Calculated properties

[r2SCAN+rVV10] supported Ni_5 cluster on NH2- and NH-covered β-Si3N4(10-10) (4.5 and 4.5 per nm², respectively), lowest flat-lying form (remark: the flat form isn't level): smallest Ni-Ni separation within the cluster = 2.22 Å, shortest interatomic distance to N in the surface = 1.96 Å, net atomic charge summed over the cluster, Bader method = -0.09 e, net spin magnetization of the cluster by Hirshfeld partitioning = 4.2 μ_B, cluster–substrate binding energy excluding the relaxation of the detached cluster (positive = bound) = 3.86 eV